Simulation summary

Q: What does r2SCAN+U give for Co3NaO6 (No. 63)?
A: The density is 4.31 g/cm³ and the energy above competing phases is 40 meV/atom.

Q: What does DFT (r2SCAN) give for EuCa3N2I2 (No. 6)?
A: The density is 4.92 g/cm³, the energy above competing phases is 12 meV/atom and the cohesive energy is 3.94 eV/atom.

Q: What does r2SCAN+rVV10 give for Bi2GaBaCs (No. 46)?
A: The density is 6.15 g/cm³ and the cohesive energy is 2.88 eV/atom.

Task: estimate the DFT (PBEsol) result for IrOs2O6 (P42/mnm).
Answer: density 11.72 g/cm³ and states at Fermi level 0.54 per eV per atom

Q: What does DFT (r2SCAN) give for K3Cu4Co2S6 (C2/m)?
A: The density is 3.90 g/cm³, the cohesive energy is 3.76 eV/atom and the states at Fermi level is 0.526 per eV per atom.

Task: estimate the r2SCAN+rVV10 result for TaPO2N2 (No. 43).
Answer: density 7.44 g/cm³, energy above competing phases -8 meV/atom and cohesive energy 6.36 eV/atom

Q: What does r2SCAN+U+rVV10 give for MoRb2Cl4 (No. 123)?
A: The density is 2.99 g/cm³ and the energy above competing phases is 70 meV/atom.

Q: What does r2SCAN+U+rVV10 give for Fe2LiBr6 (No. 58)?
A: The density is 4.52 g/cm³ and the energy above competing phases is 48 meV/atom.

Task: estimate the DFT (PBE) result for CrMn3N (P4/mmm).
Answer: density 7.15 g/cm³, energy above competing phases 34 meV/atom, cohesive energy 4.40 eV/atom and states at Fermi level 0.76 per eV per atom

Q: What does r2SCAN+U give for CoNi2K2F9 (No. 65)?
A: The density is 3.82 g/cm³ and the energy above competing phases is 28 meV/atom.

Q: What does r2SCAN+rVV10 give for NiRb2Br6 (No. 225)?
A: The density is 4.47 g/cm³, the energy above competing phases is 30 meV/atom and the cohesive energy is 2.84 eV/atom.

Q: What does r2SCAN+U give for tripotassium hexafluoronickelate (No. 12)?
A: The density is 3.05 g/cm³ and the energy above competing phases is 6 meV/atom.

Task: estimate the DFT (PBE) result for LuCs3Br6 (No. 14).
Answer: density 3.87 g/cm³ and cohesive energy 3.33 eV/atom

Task: estimate the r2SCAN+rVV10 result for monopotassium sulfate (No. 19).
Answer: density 2.48 g/cm³, energy above competing phases 17 meV/atom and cohesive energy 4.22 eV/atom
In experiments on KHSO4 (Pbca), the density is 2320 kg/m³ (298 K).

Q: What does r2SCAN+rVV10 give for Rb2Te5 (C2/m)?
A: The density is 4.94 g/cm³, the energy above competing phases is -19 meV/atom and the cohesive energy is 2.67 eV/atom.

Q: What does DFT (r2SCAN) give for Sr2As2O2Se3 (No. 15)?
A: The density is 4.62 g/cm³, the energy above competing phases is 7 meV/atom and the cohesive energy is 4.12 eV/atom.

Task: estimate the DFT (r2SCAN) result for AuRuLaP2 (No. 129).
Answer: density 8.80 g/cm³, energy above competing phases 85 meV/atom, cohesive energy 5.02 eV/atom and states at Fermi level 0.28 per eV per atom

Q: What does DFT (PBE) give for Zn2BaP2 (No. 139)?
A: The density is 5.09 g/cm³, the energy above competing phases is 31 meV/atom, the cohesive energy is 2.90 eV/atom and the states at Fermi level is 0.02 per eV per atom.

Task: estimate the r2SCAN+rVV10 result for Tl3NbS4 (I-43m).
Answer: density 6.22 g/cm³, energy above competing phases -39 meV/atom and cohesive energy 4.04 eV/atom

Task: estimate the r2SCAN+D4 result for arsenious oxide (No. 92).
Answer: density 4.17 g/cm³ and energy above competing phases 36 meV/atom
Experiment gives As2O3 (arsenolite, Fd-3m) a density of 3.86 g/cm³ (298 K).

Q: What does DFT (r2SCAN) give for cubic perovskite strontium tin oxide?
A: The density is 6.31 g/cm³ and the cohesive energy is 5.16 eV/atom.
In the lab, SrSnO3 (orthorhombic, Pnma) shows a density of 6.56 g/cm³ (powder, X-ray density).

Q: What does rev-vdW-DF2 give for KAu (Pm-3m)?
A: The density is 6.54 g/cm³, the energy above competing phases is 15 meV/atom and the states at Fermi level is 0.04 per eV per atom.

Task: estimate the r2SCAN+D4 result for BiYLi2I6 (No. 11).
Answer: density 4.86 g/cm³

Q: What does DFT (r2SCAN) give for hafnium oxysulfide (No. 129)?
A: The density is 9.36 g/cm³ and the energy above competing phases is 54 meV/atom.